DFT results

PBEsol run on S diffusion along the coincidence interface of Cu(001) with TiN(001), near-coincidence 13:9 cell, rotated through 33.7°, TiN layer under 1.5% and 1.5% in-plane strain (remark: the same calculation in r2SCAN missed its lab check; an idealized interface) finished: ΔE_sub of S relative to the most stable S state there = 0.01 eV, energy of the S_Cu–V_Cu pair relative to the most stable S state there = 0.00 eV, interstitial or interstitialcy S defect energy, with the most stable S state there as zero = 0.22 eV